Calculated properties

Ni2Zn3Zr (P6/mmm, No. 191) was studied in HSE06 hybrid DFT, where its electronic density of states near the Fermi level (within about 0.4 eV) equals 0.449 states/eV per atom. CInZr2 (R-3m, No. 166) was studied in mTASK, where its electronic density of states near the Fermi level (within about 0.4 eV) equals 0.271 states/eV per atom. Within r2SCAN+rVV10, the W_Mo defect (site 1 of 2) in Mo3Se6TaTe2 (P-6m2, No. 187) (1 in 12) (remark: doubtful: the cells may differ in a second way, such as a distortion that only some of them made, so their differences needn't come from the stated change) is found to have an electronic density of states near the Fermi level (within about 0.4 eV) of 0.207 states/eV per atom. The neutral V_Mo defect (site 2 of 5) in Mo5N4W3 (Pmm2, No. 25) (24-atom cell) was studied in GGA-PBEsol, where its electronic density of states near the Fermi level (within about 0.4 eV) equals 0.524 states/eV per atom. The Al_Zn defect in B2 YbZn (1 in 16) was studied in DFT-LDA (remark: doubtful), where its electronic density of states near the Fermi level (within about 0.4 eV) equals 0.528 states/eV per atom. Within MS-B86bl, the neutral Li_i defect in F6HgLiRb (P312, No. 149) (27-atom cell) is found to have an electronic density of states near the Fermi level (within about 0.4 eV) of 0.453 states/eV per atom. The W_Mo defect (8-fold site) in Mo4Ta (I4/mmm, No. 139) (1 in 20) was studied in GGA-PBEsol, where its electronic density of states near the Fermi level (within about 0.4 eV) equals 0.483 states/eV per atom. Within DFT-LDA, InBi (indium bismuthide) (P-6m2, No. 187) (remark: doubtful: the cells may differ in a second way, such as a distortion that only some of them made, so their differences needn't come from the stated change) is found to have an electronic density of states near the Fermi level (within about 0.4 eV) of 0.531 states/eV per atom.